Simulation summary

Q: What does r²SCAN give for the (001) surface of ThCrS3 [Pnma] (11.7 Å film) (remark: not the ground state)?
A: The net magnetic moment is 0.8 μB per atom.

Q: What does r²SCAN give for BaRh4SO7 [Cm] (middle pair) (remark: doubtful: the cells may differ in a second way, such as a distortion that only some of them made, so their differences needn't come from the stated change)?
A: The shortest distance between the two S atoms is 3.333 Å.

Q: What does MACE-MPA-0 (machine-learned potential) give for a neutral La vacancy (site 5 of 5) in MgLa14Bi [P4/mmm] (32-atom cell, from the pure elements)?
A: The formation energy is 1.2 eV.

Task: estimate the HSE result for Ag2 Au2 Mg3 (0001) [R-3m, No. 166] (13.4 Å thick film) (remark: doubtful: it includes the strain energy of another functional's geometry).
Answer: surface energy 0.9 J/m²

Task: estimate the GGA-PBEsol result for Pd1 Pt1 Si1 [Pm, No. 6].
Answer: density of states within about 0.4 eV of the Fermi level 0.217 states/eV per atom

Task: estimate the GGA-PBEsol result for Al1 Ni1 Pd1 Rh1 (110) [F-43m, No. 216] (8.4 Å thick film).
Answer: density of states within about 0.2 eV of the Fermi level 1.108 states/eV per atom, spin polarisation near the Fermi level -58.52 % and largest spin moment on one atom 0.604 μB

Q: What does r²SCAN give for N2 Te1 U2 (101) [I4/mmm, No. 139] (11.0 Å thick film) (remark: doubtful: it includes the strain energy of another functional's geometry)?
A: The surface energy is 1.1 J/m².

Q: What does GGA-PBEsol give for Co4 Ta1 W1 [P-3m1, No. 164]?
A: The lowest optical phonon at the zone centre (negative if imaginary) is 46.46 cm⁻¹.